Simulation summary

H_i in amorphous InGaZnO₄ with a low mass density of 5.24 g/cm³, structure 4, 168 atoms per cell, EF = EC, μ = ½E(H₂) | r2SCAN (remark: a learned potential made the glass; not checked against measurements) | formation energy E^f[X^q] of the lowest-energy site, q = +1: -1.16 eV | energy of formation at the most favourable site (charge -1, only the hydride included at -1): 0.63 eV | E_form at the most stable site (OH beside 2 trapped e⁻, q = -1): -0.21 eV
Si₀.₅Ge₀.₅(100)-2×1 capped with one Cl per dimer atom, etch step (*Ge)(*Si)SiCl2 + HCl(g) → (*Si)SiCl3 + *GeH (HCl breaking the Si-Ge back bond; once the site has reacted with 1 HCl), 1.22 nm^2 surface supercell | transition-state theory on rev-vdW-DF2//r2SCAN+rVV10 (remark: r2SCAN+rVV10 missed its lab check on barriers; includes the strain of a crowded layer; one random arrangement of the alloy) | log10 of the gas-surface reaction rate per open site in s⁻¹ at 1 Torr and 25 °C, gas phase as the initial state: -19.3 | log10 of the gas-surface reaction rate per open site in s⁻¹ at 1 Torr and 250 °C, gas phase as the initial state: -10.0 | log10 of the gas-surface reaction rate per open site in s⁻¹ at 1 Torr and 600 °C, gas phase as the initial state: -4.9 | log10 of the unimolecular rate constant in s⁻¹ at 25 °C, adsorbed state to transition state: -12.7